Simulation summary

Task: estimate the PBEsol result for AlTaO4 (aluminum tantalate) (space group Cm, monoclinic) (Cm ordering, 50% unlike pairs).
Answer: E − E(Cmc21 ordering) -30.24 meV per atom